DFT results

Compound & Symmetry & Theory & Remark & Bulk modulus [GPa] \\
\hline
tetragonal V$_4$Mn & I4/m & HSE06 & - & 230 \\
cubic NbPt$_3$ & Pm$\bar{3}$m & r2SCAN & - & 269 \\
orthorhombic MgCdSe$_2$ & Amm2 & r2SCAN & - & 27 \\
rhombohedral COS (carbonyl sulphide) & R3m & rVV10 & - & 9 \\
LuLaGeN2O2 & P3m1, no. 156 & MACE-MPA-0 (machine-learned potential) & doubtful: the cell is unstable against strain in DFT & 111 \\
monoclinic Ir$_2$Tl$_5$ & C2/c & PBEsol & - & 73 \\
rhombohedral Sc$_4$PtNi$_2$Ga & R$\bar{3}$m & r2SCAN & - & 116 \\
Ti2Co8NiGa & P3m1 & MACE-MPA-0 (machine-learned potential) & - & 184 \\
trigonal Al$_2$B$_6$N$_5$P$_3$ & P3m1 & PBEsol & - & 211 \\
Hf3TaC4 & Pm-3m & r2SCAN & - & 277 \\
Pb2BO3Br & P321 & r2SCAN & - & 33 \\
trigonal Bi$_2$Sb$_4$SeTe$_8$ & P3m1 & PET-OMat-S+D3(BJ) (machine-learned potential) & - & 33 \\